First-principles data

Task: estimate the HISS result for vanadium replacing Hf in monoclinic HfO2 [P21/c] (net spin 2 μB at charge -1 and 3 μB at charge -2) (remark: this method missed its lab check).
Answer: transition level above valence band (-1/-2) 5.10 eV and transition level below conduction band (-1/-2) 1.48 eV